DFT results

Compound; Case; Functional; Remark; E_slab+ads − E_slab − E_ads,free [eV]
HfCl4 adsorbed on fluorinated α-Al2O3(0001), with 15.3 bridging F per nm²; coverage 0.73 per nm², intact; RPA+rSE@PBEsol//r²SCAN+rVV10; not checked against measurements; -0.31
CH4 adsorbed on α-cristobalite SiO2(101) with 4.9 single silanols per nm²; coverage 0.61 per nm², intact; RPA@PBEsol//r²SCAN+rVV10; the same calculation in CCSD(T)-corrected RPA+rSE missed its lab check; -0.11